We ran PET-OMat-S (machine-learned potential) on cubic Ga₃AlMn₁₆Ti₄ in P4̄3m and found that its compression modulus is 181 GPa. When Hf8Al3GaS2 in P1 is calculated with PET-OMAD-S (machine-learned potential) (remark: doubtful: it relaxed to a cell whose proportions differ from the given one's by over 8%), the compression modulus is 119 GPa. We ran PET-OMat-S (machine-learned potential) on tetragonal Al₄Co₆MoTi in I4/mmm and found that its compression modulus is 183 GPa. We ran EAM (force field) on tetragonal Al₂Fe₃Ti in P4/mmm and found that its compression modulus is 87 GPa. When orthorhombic ZnNiRuHf in Pmmm is calculated with PBEsol, the compression modulus is 190 GPa. When rhombohedral GaIn₆P₃As₄ in R3m is calculated with MACE-MPA-0+D3(BJ) (machine-learned potential), the compression modulus is 64 GPa. When orthorhombic Rh₂CoSe₂S₂ in Imma is calculated with PBEsol, the compression modulus is 143 GPa. We ran PET-OMat-S+D3(BJ) (machine-learned potential) on orthorhombic AuKRbAs in Ama2 and found that its compression modulus is 21 GPa. When tetragonal BiSr₄P₂ in I4̄2d is calculated with PBEsol, the compression modulus is 36 GPa. When orthorhombic GaFrP in Immm is calculated with PBEsol, the compression modulus is 23 GPa. We ran PBEsol on Pd8ZnIn2 in C2/m and found that its compression modulus is 169 GPa. When Sc4TiSb5 in I4/mmm is calculated with PET-OMat-S (machine-learned potential), the compression modulus is 67 GPa.